[r2SCAN+SOC] Ir₃RhAl₄ (space group I4/mmm), (1 0 0)-oriented surface, 10.6 Å film (remark: doubtful): average DOS within approximately ±0.2 eV of the Fermi level = 0.319 states/eV per atom
[PET-OMat-S (machine-learned potential)] Ti₂CoZn (space group P4/mmm) (remark: without LO-TO splitting): ω_max(Γ) = 262 1/cm
[r2SCAN meta-GGA] PdTaF6, Cl substituting for F (site 1 of 2) in a sheet, 1 in 24: unit cell dimension a = 5.296 Å, b lattice parameter = 5.705 Å, geometric thickness (center to center of the outermost atoms) = 3.658 Å, mean separation between the doped site and its nearest neighbour (NN) = 2.344 Å, change in the in-plane area per atom = 3.195 %
[HSE06 hybrid DFT] Ti₂W (space group P2₁/m): average DOS within approximately ±0.2 eV of the Fermi level = 0.954 states/eV per atom
[DFT-LDA] Ga₅PSb₄ (space group Imm2) (remark: doubtful: it includes the strain energy of another functional's geometry): ΔH_f = -0.16 eV atom⁻¹
[PET-OMat-S (machine-learned potential)] MnFeGe (space group Pnma), (001) surface, 11.2 Å film: surface energy = 1.74 J/m²
[DFT (PBEsol)] Hf4IrAuSi4 (space group P4/m): average DOS within approximately ±0.4 eV of the Fermi level = 0.407 states/eV per atom, E_mix (ref. Hf₂IrSi₂ and Hf₂AuSi₂, both P4/mbm) = 13.71 meV/atom
[rVV10] mercury(II) cyanamide (space group P2₁/c), point defect Sb(Hg), 1 in 8: unit cell dimension a = 5.426 Å, b lattice parameter = 7.320 Å, cell parameter along the c axis = 6.928 Å, change in average atomic volume = -0.256 %
[M08-SO] SrTe₂ (space group I4/mcm): calculated largest E_g near the Fermi energy = 3.120 eV, calculated HOMO-LUMO gap = 3.120 eV
[HSE06 hybrid DFT] dinickel silicide (space group Fm3̄m), (1 1 1)-oriented surface, 15.2 Å film: average DOS within approximately ±0.2 eV of the Fermi level = 0.397 states/eV per atom
[DFT (PBEsol)] Ag₂GaSnSe₄ (space group I4̄), point defect Mn(Ag) (site 1 of 2), 1 in 10: average DOS within approximately ±0.4 eV of the Fermi level = 0.246 states/eV per atom, spin polarization near the Fermi level = 17.12 %, net spin magnetization integrated over the cell = 3.04 μ_B, maximum local spin moment = 3.675 μ_B
[DFT (PBEsol)] Ca₃MgO₄ (space group P4/mmm), neutral point defect V(O) (next to 2 Ca and 4 Mg), 32-atom cell, from the pure elements: E_f = 6.07 eV
[HSE06+D3(BJ)] HfVS₂Se₂ (space group Cm), 2D sheet, 2 layers: average DOS within approximately ±0.2 eV of the Fermi level = 0.144 states/eV per atom, spin polarization near the Fermi level = 41.36 %, maximum local spin moment = 1.457 μ_B
[DFT (PBEsol)] RuRh3Co2Al6 (space group P4/mmm), neutral Co vacancy, 48-atom cell: average DOS within approximately ±0.4 eV of the Fermi level = 0.384 states/eV per atom, spin polarization near the Fermi level = 1.82 %, net spin magnetization integrated over the cell = 0.381 μ_B, maximum local spin moment = 0.199 μ_B
[DFT (PBEsol)] AlB2-type yttrium disilicide, point defect Pd(Si), 1 in 16: substitutional energy = -2.68 eV
[DFT (PBEsol)] Ba₂SnGe (space group Amm2): ΔH_f = -0.69 eV atom⁻¹
[WC] Ba₂LaAu (space group P4mm), (1 1 0)-oriented surface, 13.8 Å film: WF = 1.12 eV
[HSE06 hybrid DFT] Mo12PtGe3 (space group Pmmm), Sn substituting for Ge (site 2 of 2), 1 in 6: substitutional energy = 1.08 eV
[r2SCAN meta-GGA] TiZrCoSi2 (space group F222): density ρ = 5.492 g cm⁻³, mean nearest-neighbour distance = 2.480 Å, mean interatomic distance between titanium and its 8 nearest neighbouring atoms = 2.555 Å
[DFT (PBEsol)] CoNi2Cu (space group I4/mmm), (100) surface, 7.0 Å film: calculated E_gap = 0.00 eV
[vdW-DF2] Mg2PtSn (space group P4/mmm) (remark: without LO-TO splitting): ω_max(Γ) = 250 1/cm
[HSE06 hybrid DFT] MgScPt4Si2 (space group Amm2): average DOS within approximately ±0.4 eV of the Fermi level = 0.226 states/eV per atom
[DFT-LDA] MgTl₂SnTe₄ (space group I4̄2m), point defect Al(Sn), 1 in 4: calculated largest E_g near the Fermi energy = 0.459 eV, calculated HOMO-LUMO gap = 0.000 eV
[r2SCAN meta-GGA] CrCo₅As (space group P4/mmm), neutral point defect As(Co) (12-fold site), 28-atom cell, from the pure elements (remark: doubtful: the cells may be in different spin or electronic states, so their differences needn't come from the stated change): E_f = 1.00 eV
[r2SCAN+rVV10] Sc3GaO6 (space group R-3), Cd substituting for Sc, 1 in 12: substitutional energy = 8.50 eV
[r2SCAN meta-GGA] Cs2VF4 (space group I4/mmm), (100) surface, 6.3 Å film (remark: not the ground state): calculated E_gap = 0.65 eV
[DFT (PBEsol)] Ag₉Ga₂Sn (space group P4/mmm), point defect Cd(Ag) (site 2 of 4), 1 in 18 (remark: doubtful): substitutional energy = 0.06 eV
[PBEsol+DMFT] Fe₂CoNi (space group Pmmm): highest long-lived on-site d-electron moment in the paramagnetic (PM) phase = 1.816 μ_B, largest equal-time local magnetic moment of any d shell = 2.379 μ_B
[r2SCAN meta-GGA] palladium selenite, point defect H(O) (3-fold site) in a sheet, 1 in 18 (remark: doubtful): E_vac − E_VBM = 5.26 eV
[r2SCAN meta-GGA] Cd3Zn3S4Se2 (space group P1), neutral Se-on-S antisite (site 1 of 2), 36-atom cell: mean outward relaxation of the nearest neighbours around the defect = 0.089 Å, largest displacement of a host atom = 0.098 Å
[DFT (PBEsol)] cadmium ferrite (space group I4₁/amd), neutral point defect Oᵢ, 28-atom cell (remark: doubtful): net spin magnetization integrated over the cell = 0.442 μ_B, maximum local spin moment = 3.638 μ_B
[r2SCAN meta-GGA] Cs₂AgPbCl₆ (space group I4/m), neutral point defect Ag(Cl), 40-atom cell: mean outward relaxation of the nearest neighbours around the defect = 0.921 Å, largest displacement of a host atom = 2.623 Å